First-principles data

Ta6CN2 (space group P312) / DFT (LDA) / unit-cell edge length a 5.273 Å / cell parameter along the c axis 4.883 Å / theoretical density 15.90 g/cm³ / average distance from each atom to its closest neighbor 2.141 Å / min. Ta–1NN distance 2.139 Å / d_max from Ta to its first coordination shell 2.149 Å
sodium lithium manganese oxide (NaLiMn2O4) (space group #74) / PBE+U / unit-cell edge length a 6.115 Å / b 8.665 Å / cell parameter along the c axis 6.165 Å
ScGeSbTe4 (space group #119) / DFT (LDA) / unit-cell edge length a 5.890 Å / cell parameter along the c axis 11.65 Å / theoretical density 6.159 g/cm³ / average distance from each atom to its closest neighbor 2.904 Å
GeSiCSn (space group #156) / DFT-PBE / unit-cell edge length a 3.750 Å / cell parameter along the c axis 6.244 Å / theoretical density 5.055 g/cm³ / average distance from each atom to its closest neighbor 2.120 Å
niobium phosphide (NbP) (space group #109), uniaxial strain ∥ [110]: -0.8% / DFT-r2SCAN / unit-cell edge length a 3.323 Å / cell parameter along the c axis 11.49 Å / theoretical density 6.486 g/cm³ / average distance from each atom to its closest neighbor 2.528 Å / min. Nb–1NN distance 2.528 Å / d_max from Nb to its first coordination shell 2.546 Å [experimental value: unstrained NbP (NbP type, room-temperature phase, I41md): a = 3.325, c = 11.38 Å; unstrained NbP (tetragonal, I41md): density = 6.5 g/cm³ (298 K)]
Mg3ZnO4 (space group R-3m), at 3 GPa / DFT-PBEsol / unit-cell edge length a 2.974 Å / cell parameter along the c axis 29.05 Å / theoretical density 4.527 g/cm³ / average distance from each atom to its closest neighbor 2.094 Å / min. Mg–1NN distance 2.082 Å / d_max from Mg to its first coordination shell 2.099 Å
potassium nickel aluminum fluoride (K2NiAlF7) (space group #74) / PBE+U / unit-cell edge length a 7.489 Å / b 10.40 Å / cell parameter along the c axis 7.894 Å
W4S7Se (space group #156), uniaxial strain ∥ [11-20]: -1% / rev-vdW-DF2 / unit-cell edge length a 3.183 Å / cell parameter along the c axis 25.01 Å / theoretical density 7.909 g/cm³ / average distance from each atom to its closest neighbor 2.423 Å / min. S–1NN distance 2.408 Å / d_max from S to its first coordination shell 2.423 Å